Formula, Case, Method, Remark, Result
CH3OH(ads) → CH3(ads) + OH(ads) on Ru(0001) at an acac precoverage of 2.5 nm⁻², "1.59 nm² cell, acac: acetylacetonate", harmonic transition-state theory on RPBE//rev-vdW-DF2, "the barrier may be too high, as the path starts above the reactants' lowest state; the barrier may be too low, as DFT didn't follow the whole path", "log10 of the reverse rate constant in s⁻¹ at 300 °C, per site at unit coverages -2.4; log₁₀ of the reaction probability per gas-surface collision at 300 °C, without blocking by the layer -16.2"
the reaction WO2* → WO* + O* on Si-terminated tetragonal WSi2(112) precovered with 16.9 Si per nm², 1.24 nm² cell, harmonic transition-state theory on r2SCAN+rVV10//rev-vdW-DF2, the same calculation in rev-vdW-DF2 missed its lab check on clean surfaces' barriers; the surface itself rearranges; the layer rearranges into a lower form than its reference; the layer has a lower arrangement that the search missed, "log10 of the reverse rate constant in s⁻¹ at 300 °C, per site at unit coverages 2.4"
the reaction SiH3CH3* → SiH2CH3* + H* on Si-terminated Mo3Si(110) precovered with 17.7 Si per nm², 1.35 nm² cell, harmonic transition-state theory on RPBE//rev-vdW-DF2, the surface itself rearranges; the layer rearranges into a lower form than its reference; the search may have missed a lower arrangement of the layer, "log10 of the reverse rate constant in s⁻¹ at 300 °C, per site at unit coverages 0.7"
the reaction SiH2Cl2* → SiHCl2* + H* on Co/Si-terminated CoSi(100) precovered with 3.4 CH2CHCH2 per nm², 1.17 nm² cell, harmonic transition-state theory on RPBE//rev-vdW-DF2, "the layer rearranges into a higher form than its reference, and a lower one may exist", "log10 of the reverse rate constant in s⁻¹ at 300 °C, per site at unit coverages 12.6; log₁₀ of the reaction probability per gas-surface collision at 300 °C, without blocking by the layer -11.9"
splitting of adsorbed Al(C2H5)2Cp into adsorbed Al(C2H5)2 and adsorbed cyclopentadienyl on Al/Ru-terminated RuAl(110), -, harmonic transition-state theory on optB88-vdW//rev-vdW-DF2, the same calculation in rev-vdW-DF2 missed its lab check on barriers, "log10 of the reverse rate constant in s⁻¹ at 300 °C, per site at unit coverages 8.7; log₁₀ of the surface reaction probability per collision from the gas phase at 300 °C 0.0"
bond scission Si3H8* → SiH3SiH2SiH2* + H* on Ni/Si-terminated NiSi(111) bearing 1.9 coadsorbed dimethylaminopropoxide (dmap) per nm², "1.54 nm² cell, dmap: 1-dimethylamino-2-propoxide", harmonic transition-state theory on optB88-vdW//rev-vdW-DF2, "the same calculation in rev-vdW-DF2 missed its lab check on clean surfaces' barriers; the layer rearranges into a lower form than its reference; the layer has a lower arrangement that the search missed; getting through the layer probably has a higher barrier; no saddle, as the path falls straight to the products", "log10 of the reverse rate constant in s⁻¹ at 300 °C, per site at unit coverages -0.6"
dissociation of adsorbed H2 into 2 H adatoms on Ir(211) at a Cp coverage of 2.2 nm⁻², 1.82 nm² surface supercell, harmonic transition-state theory on RPBE//rev-vdW-DF2, the saddle is mainly another motion than the bond's breaking, "log10 of the reverse rate constant in s⁻¹ at 300 °C, per site at unit coverages 3.7"
reaction Mo((CH3)3CNH)((CH3)3CN)N* + H* → Mo((CH3)3CN)N* + (CH3)3CNH2* on Mo/N-terminated β-Mo2N(001), -, harmonic transition-state theory on optB88-vdW//rev-vdW-DF2, "the same calculation in rev-vdW-DF2 missed its lab check on barriers; the program warned about an electronic state; the barrier may be far too high, as the path may not begin at the reactant's lowest pose; only an estimate, as no saddle converged", "log10 of the reverse rate constant in s⁻¹ at 300 °C, per site at unit coverages 6.0"
reaction MoHCp(CO)3* + O* → MoH(cyclo[CCHCHCHCH])(CO)3* + OH* on Mo(110), -, harmonic transition-state theory on RPBE//rev-vdW-DF2, "an adsorbate's ring lies on the surface, and has nearly left its metal; a much lower path may exist", "log10 of the reverse rate constant in s⁻¹ at 300 °C, per site at unit coverages -2.9"
reaction Rh(EtCp)(cod)* + O* → Rh(cyclo[CH2CH2CHCHCH2CHCHCH])(EtCp)* + OH* on Rh(100), "cod: 1,5-cyclooctadiene", harmonic transition-state theory on optB88-vdW//rev-vdW-DF2, "the same calculation in rev-vdW-DF2 missed its lab check on barriers; a bond is so stretched that an adsorbate may be little more than its pieces; a lower path, on which other bonds change too, may exist", "log10 of the reverse rate constant in s⁻¹ at 300 °C, per site at unit coverages -14.8"
reaction Al(EtCp)(CH3)2* → Al(CH3)2* + (EtCp)* on Al-terminated NiAl(100), -, harmonic transition-state theory on r2SCAN+rVV10//rev-vdW-DF2, "the same calculation in rev-vdW-DF2 missed its lab check on barriers; no saddle, as the path falls straight to the products", "log10 of the reverse rate constant in s⁻¹ at 300 °C, per site at unit coverages 5.6; log₁₀ of the surface reaction probability per collision from the gas phase at 300 °C 0.0"